Calculated properties

## Al3MgZn3 (space group P6_3/m)
r2SCAN meta-GGA results
imaginary part of the interband dielectric function at 3 eV: 7.1
imaginary part of the interband dielectric function at 5 eV: 1.4

## Ba2IrRh (space group Amm2)
r2SCAN meta-GGA results
Fermi-level DOS projected onto Ba 5d orbitals (per eV per Ba atom): 0.28
Fermi-level DOS projected onto Rh 4d orbitals (per eV per Rh atom): 0.49
Fermi-level DOS projected onto Ir 5d orbitals (per eV per Ir atom): 0.51

## LaScPd2Ge2 (space group P-3m1)
r2SCAN meta-GGA results
electronic density of states at the Fermi level N(EF): 0.35 per eV per atom

## OSc6Sn2 (space group Fm-3m)
r2SCAN meta-GGA results
first-neighbor distance r(Sc–O): 2.25 angstrom
first-neighbor distance r(Sc–Sn): 3.17 angstrom

## Co12P7Pr2 (space group P-6)
r2SCAN meta-GGA results
mean net atomic charge of Pr from Bader analysis: 1.53 e
mean net atomic charge of Co from Bader analysis: 0.15 e
mean net atomic charge of P from Bader analysis: -0.70 e

## Ag2YZn10 (space group Fmmm)
r2SCAN meta-GGA results
resistivity–mean free path product along the worst axis: 13.1 ×10⁻¹⁶ Ω m²

## H2KNaO2 (space group I4/mcm)
HSE06 hybrid DFT results
calculated band gap: 5.41 eV

## CoSc4Zn (space group F-43m)
r2SCAN meta-GGA results
Fermi-level DOS projected onto Sc 3d orbitals (per eV per Sc atom): 0.88
Fermi-level DOS projected onto Co 3d orbitals (per eV per Co atom): 0.33
Fermi-level DOS projected onto Zn 3d orbitals (per eV per Zn atom): 0.014

## C13H13N3O3 (space group P-1)
HSE06 hybrid DFT results
calculated smallest direct gap: 2.02 eV
calculated fundamental gap including spin–orbit effects: 2.00 eV

## Na3P4 (space group R-3c)
r2SCAN shifted to the HSE06 gap results
calculated absorption onset relative to the band gap: 0.23 eV
direct absorption edge (α = 10 μm⁻¹): 2.69 eV
direct contribution to the absorption coefficient at 589 nm: 0.00 per μm
maximum theoretical PV efficiency for a 0.5-micrometer-thick absorber (direct absorption only): 13.8 %

## Sr2Rh2P (space group C2/c)
r2SCAN meta-GGA results
Sr-site Vzz: 10.1 ×10²¹ V/m²
quadrupole asymmetry parameter for strontium: 0.92
Sr NQCC (absolute value): 74.8 MHz
max. NQR freq. (Sr): 11.6 MHz
Rh-site Vzz: -11.3 ×10²¹ V/m²
quadrupole asymmetry parameter for rhodium: 0.81

## Cr2Ti3Sb(PO4)6 (space group P1)
r2SCAN+U results
stiffness matrix element C24: -0.1 GPa
stiffness matrix element C25: 2.8 GPa
stiffness matrix element C26: -18.0 GPa
stiffness matrix element C34: -12.8 GPa
stiffness matrix element C35: -11.2 GPa
stiffness matrix element C36: -0.5 GPa

## Al3FeSn2Y3 (space group P-62m)
r2SCAN meta-GGA results
Y-site Vzz: -1.44 ×10²¹ V/m²
quadrupole asymmetry parameter for yttrium: 0.95
Fe-site Vzz: -1.96 ×10²¹ V/m²
quadrupole asymmetry parameter for iron: 0.00
Al-site Vzz: -2.52 ×10²¹ V/m²
quadrupole asymmetry parameter for aluminum: 0.14

## Ni2Sb2Sc (space group P4/nmm)
r2SCAN meta-GGA results
plasma frequency: 3.18 eV
root-mean-square Fermi velocity: 3.78 ×10⁵ m/s
product of electrical resistivity ρ and carrier mean free path λ: 20.2 ×10⁻¹⁶ Ω m²
smallest principal plasma frequency: 2.97 eV
maximum Drude plasma frequency: 3.29 eV
best-axis ρλ: 17.7 ×10⁻¹⁶ Ω m²

## Ga5Rh (space group I4/mcm)
r2SCAN meta-GGA results
resistivity–mean free path product along the worst axis: 20.0 ×10⁻¹⁶ Ω m²

## Ag2AuCuF6 (space group P-1)
HSE06 hybrid DFT results
calculated band gap: 2.56 eV

## Mo2SiV (space group P4_2/mmc)
r2SCAN meta-GGA results
V-site Vzz: 1.29 ×10²¹ V/m²
quadrupole asymmetry parameter for vanadium: 0.00
V NQCC (absolute value): 1.62 MHz
max. NQR freq. (V): 0.347 MHz
Mo-site Vzz: 6.70 ×10²¹ V/m²
quadrupole asymmetry parameter for molybdenum: 0.37

## MgPt9Sn2 (space group P4/mmm)
r2SCAN meta-GGA results
remark: metallic, and in good metals electrons carry most of the heat
Pugh's ratio B/G: 2.89
longitudinal wave speed cL: 4.25 km/s
shear-wave speed cs: 2.07 km/s
average sound speed v_avg: 2.33 km/s
θ_Debye: 276 K
minimum lattice thermal conductivity κ_min: 0.74 W/mK

## SSe2Sn2 (space group Cmc2_1)
r2SCAN+rVV10 results
electronic density of states at the Fermi level N(EF): 0.46 per eV per atom

## ordered Zr0.5Ti0.5Pt3 (space group P4/mmm)
r2SCAN meta-GGA results
ħω_p (intraband, unscreened): 2.09 eV
minimum unscreened plasma energy over polarizations: 2.03 eV
lowest volume plasmon energy Ep: 12.35 eV
total solar absorptance of an opaque surface: 42 %
luminous transmittance T_lum for a 10 nm thin film: 9 %
hyperbolic bandwidth: 0.00 eV

## Al3Ni4V (space group P4/mmm)
r2SCAN meta-GGA results
bulk modulus K: 181 GPa

## Ba3Pd2P3 (space group Cmcm)
r2SCAN+rVV10 results
imaginary part of the interband dielectric function at 3 eV: 8.1
imaginary part of the interband dielectric function at 5 eV: 7.0

## C16H12Cl2N4Zn (space group P-1)
HSE06 hybrid DFT results
calculated band gap: 3.08 eV

## CoSnF6·6H2O (space group P-1)
HSE06 hybrid DFT results
maximum absolute local magnetic moment on Co (atomic-sphere integration): 2.66 μB